DFT results

compound  case  method  remark  log10 of the equilibrium site occupancy (fraction of sites) by the intact molecule at 250 °C, neglecting reactions
amorphous HfO$_{2}$ film surface with an areal OH density of 6.7/nm²  (cyclopentadienyl)trimethoxohafnium adsorbed on a full inhibitor layer of butanethiol (bound by BuSH + OH* → C4H9S* + H2O; 3.3 per nm²), cell footprint 1.19 nm², gas pressure set to 10 Pa  transition-state theory on HSE06-D3(BJ)//r2SCAN+rVV10  not checked against measurements; one patch of a glass that a learned potential made; with estimated vibrations  -7.9